First-principles data

We ran DFT (r2SCAN) on a-Al-La-O (cation ratio Al:La = 68:32) (remark: a learned potential made the glass) and found that its zero-frequency dielectric constant is 14.600.

When a-Se-Si-Ge (17 at.% Si and 10 at.% Ge, balance Se) is calculated with hybrid DFT (HSE06) (remark: a learned potential made the glass), the calculated E_g excluding tail states is 2.544 eV.